Calculated properties

crystal & symmetry & case & theory & remark & result \\
\hline
Mg2SnBr6 & C2/m & sheet, 2 layers & PBE0@PBE & - & ionization energy 7.1 eV \\
ordered WS$_{1.5}$Se$_{0.5}$ & P$\bar{6}$m2, #187 & antimony on the sulfur site (SbS) (site 3 of 3), 1 out of 18 & PBE+D3(BJ) & - & lattice constant a 3.194 Å; lattice constant c 24.80 Å; mean distance from the doped site to its 3 nearest neighbours 2.762 Å; change in volume per atom 1.457 % \\
NaH$_{2}$N & Fddd, #70 & carbon on the nitrogen site (CN), 1 out of 8 & r2SCAN & doubtful: it relaxed to a cell whose proportions differ from the given one's by over 8% & net spin moment of the cell 1 μB; largest spin moment on one atom 0.411 μB \\
NbSi$_{2}$ & P3$_{2}$12, #153 & neutral vacant niobium site (VNb), 27-atom supercell, Nb-rich conditions & PBE & - & formation energy 3.9 eV \\
CoAl$_{2}$ & P2/m, #10 & (001) facet, film thickness 6.3 Å & PBE & - & surface energy 1.6 J/m² \\
CoCu & P$\bar{6}$m2, #187 & (11$\bar{2}$0) facet, film thickness 4.9 Å & PBE & doubtful: it includes the strain energy of another functional's geometry & surface energy 2.4 J/m² \\
Li$_{6}$ZnCl$_{8}$ & Fm$\bar{3}$m, #225 & neutral native chlorine interstitial (Cl$_\text{i}$), calculated in a cell of 30 atoms & PBE & doubtful & calculated widest gap near the Fermi level 2.730 eV \\
NiCu$_{2}$Al & F$\bar{4}$3m, #216 & neutral vacant copper site (VCu) (next to 4 Al and 4 Cu), 32 atoms per supercell, pure elements as reference & PBEsol & - & formation energy 0.6 eV \\
ordered Cd$_{0.5}$Hg$_{0.5}$S & Pmn2$_{1}$, #31 & (100) facet, film thickness 8.3 Å & LDA & - & ionization energy 6.0 eV \\
SiO$_{2}$ & P2$_{1}$, #4 & neutral vacant silicon site (VSi) (site 1 of 2), 36-atom supercell, O-rich conditions & TPSS & doubtful: it includes the strain energy of another functional's geometry & formation energy 7.1 eV \\
TiVI$_{6}$ & P$\bar{3}$1m, #162 & neutral interstitial carbon (C$_\text{i}$), 24 atoms per supercell, pure elements as reference & PBE+D3(BJ) & - & formation energy 3.0 eV \\
SrCu$_{2}$Sb$_{2}$ & P4/nmm, #129 & (110) facet, film thickness 6.8 Å & r²SCAN+SOC & doubtful: it includes the strain energy of another functional's geometry & surface energy 0.6 J/m² \\